First-principles data

* hydroxylated α-cristobalite SiO2(101) (single silanols, 4.9 OH/nm²), reaction O-Zr(NMe2)3* + N2H4 → O-Zr(NMe2)2(NHNH2)* + HNMe2 (co-reactant's ligand exchange; following O-H* + Zr(NMe2)4 → O-Zr(NMe2)3* + HNMe2; the grafted Zr is bonded to one O and one OH of the surface), 1.63 nm² cell: HSE06-D3(BJ)//r2SCAN+rVV10 with a ωB97M-V cluster correction (remark: not checked against measurements; other bonds change too; the starting surface has a lower form) reaction energy (from the separated reactants to the separated products) -0.36 eV, reaction energy (from the separated reactants to the adsorbed products, before desorption) -0.92 eV, desorption energy of the gaseous product 0.56 eV